With r2SCAN meta-GGA, we obtain for Na3LiTi4Ir4Sn4 in P-43m, no. 215 a formation energy from the elements of -0.51 eV per atom.